First-principles data

monoclinic Al4 P6 S18 [C2, #5], neutral v_Al defect, 2a site (0, 0, 0), Al-rich conditions
functional: r2SCAN+rVV10
unrelaxed formation energy: 6.59 eV
change of net moment: 1 μB